Calculated properties

When a Pb-on-Li substitution (next to 4 Li and 4 Si) in Li2MgSi [F-43m] (1 in 32) is calculated with mBJ (remark: doubtful), the net spin moment of the cell is 0.249 μB and the largest spin moment on one atom is 0.019 μB.